Simulation summary

Compound; Space group; System; Functional; Remark; Result
ScNbCo2Sb2; R3m; Ti_{Sc} defect, 1/4 substitution; rev-vdW-DF2; doubtful: it includes the strain energy of another functional's geometry; energy of substitution 1.2 eV
α-cristobalite-like CO2(001) slab; -; 9.9 Å thick film; BLYP; -; E_vac − E_CBM 3.5 eV
Mg8S6TeSe; Pm; -; PBEsol; -; "average distance d_avg from Se to the 4 nearest atoms 2.569 Å; average distance d_avg from Te to the 4 nearest atoms 2.732 Å"
FeB-type HfSi(010) slab; -; 5.7 Å thick film; PBE; -; electron work function 3.8 eV